Fe4CoTi in F-43m by r2SCAN (remark: doubtful) → average volume per atom 12.6 Å³/atom